DFT results

alpha-Al2O3, C atom occupying an O lattice site, charge +3, spin 1/2, about C1 symmetry, nucleus: Al with 5 O at 1.76 to 2.07 Å and 1 C at 2.16 Å, 2.16 Å from the atom with the most spin by hybrid DFT (HSE06) (remark: the isotropic part lacks core polarization) -> ²⁷Al Fermi contact coupling A_iso 32.8 MHz, axial hyperfine coupling constant b of ²⁷Al with A∥ = a + 2b 5.33 MHz
wurtzite AlN in No. 186, N-site vacancy next to a C atom occupying a N lattice site, charge +1, spin 1/2, about Cs symmetry, nucleus: Al with 3 N at 1.90 to 1.92 Å and 1 C at 1.99 Å, 5.98 Å from the atom with the most spin by r²SCAN on HSE06 geometries (remark: the isotropic part lacks core polarization) -> ²⁷Al Fermi contact coupling A_iso 33.1 MHz, axial hyperfine coupling constant b of ²⁷Al with A∥ = a + 2b 4.18 MHz